DFT results

OH-covered SiO2 (0001) surface (α-quartz model) with 9.7 silanediol-type hydroxyls per nm², counted as OH, etch step (*O)2Si(OH)2 + HF(g) + NH3(g) → (*O)SiF(OH)2 + *OH + NH3(g) (HF breaking the Si-O back bond, with NH3 as the proton's relay), A = 1.44 nm² per surface cell | transition-state theory on rev-vdW-DF2//r²SCAN+rVV10 (remark: r2SCAN+rVV10 missed its lab check on barriers; a lower path may exist; the products lie above the transition state) | base-10 logarithm of the forward rate constant in s⁻¹ at 25 °C, with the adsorbed state as the initial state -15.0 | base-10 logarithm of the forward rate constant in s⁻¹ at 250 °C, with the adsorbed state as the initial state -3.1 | base-10 logarithm of the forward rate constant in s⁻¹ at 600 °C, with the adsorbed state as the initial state 3.2